{"formula": "SnAu₆Pd", "sg": "P6̄m2, No. 187", "case": "Sb substituting for Sn, 1 in 6", "xc": "PBEsol", "substitution energy [eV]": 0.48}
{"formula": "Ba2CuGa7", "sg": "Cmm2", "case": "Al substituting for Ga (site 2 of 5), 1 in 21", "xc": "HSE06", "substitution energy [eV]": 0.28}
{"formula": "GaMnGe", "sg": "P4/nmm, No. 129", "case": "Hg substituting for Ga, 1 in 8", "xc": "r²SCAN", "substitution energy [eV]": 0.74}
{"formula": "ThIr2Ge2", "sg": "Cmme", "case": "Sn substituting for Ge (5-fold site), 1 in 12", "xc": "rMS-RPBEl", "remark": "doubtful: it includes the strain energy of another functional's geometry", "substitution energy [eV]": 0.99}
{"formula": "ZnHf₂", "sg": "I4/mmm, No. 139", "case": "Ta substituting for Hf, 1 in 18", "xc": "HSE06", "substitution energy [eV]": 0.66}
{"formula": "SnIn₂CuAu₂", "sg": "P4̄m2, No. 115", "case": "Pd substituting for Cu, 1 in 4", "xc": "r2SCAN+SOC", "remark": "doubtful: it includes the strain energy of another functional's geometry", "substitution energy [eV]": -0.58}
{"formula": "In6GaPAs6", "sg": "Cm", "case": "Sn substituting for As (site 2 of 6), 1 in 18", "xc": "r²SCAN", "substitution energy [eV]": 1.69}
{"formula": "HfTi₃CN₃", "sg": "Pm3̄m, No. 221", "case": "Sn substituting for Hf, 1 in 4", "xc": "mBEEF", "remark": "doubtful: it includes the strain energy of another functional's geometry", "substitution energy [eV]": 6.68}
{"formula": "dittmarite-type KH₂CoPO₅", "case": "Ge substituting for P, 1 in 4", "xc": "r2SCAN+rVV10", "substitution energy [eV]": 3.89}
{"formula": "NiYB₄", "sg": "I4/mmm, No. 139", "case": "C substituting for B (3-fold site), 1 in 16", "xc": "PBEsol", "substitution energy [eV]": 0.81}
{"formula": "L12 NbRu3", "sg": "Pm-3m", "case": "Zr substituting for Ru, 1 in 24", "xc": "HSE06", "remark": "doubtful: it includes the strain energy of another functional's geometry", "substitution energy [eV]": 0.03}
{"formula": "D88 pentatitanium trisilicide", "case": "Sn substituting for Si, 1 in 12", "xc": "HSE06", "substitution energy [eV]": 1.60}
{"formula": "Ag₈As", "sg": "I4/mmm, No. 139", "case": "Au substituting for Ag (next to 10 Ag and 2 As), 1 in 24", "xc": "SevenNet-l3i5 (machine-learned potential)", "substitution energy [eV]": -0.11}
{"formula": "HfTi4C2N3", "sg": "I4mm", "case": "Nb substituting for Hf, 1 in 5", "xc": "optPBE-vdW", "remark": "doubtful: it includes the strain energy of another functional's geometry", "substitution energy [eV]": 1.29}
{"formula": "CoU", "sg": "I2₁3, No. 199", "case": "Pt substituting for Co, 1 in 16", "xc": "r2SCAN+rVV10", "substitution energy [eV]": -0.53}
{"formula": "D024 ZrPt3", "sg": "P63/mmc", "case": "Hf substituting for Zr (site 2 of 2), 1 in 8", "xc": "PBEsol", "substitution energy [eV]": -0.13}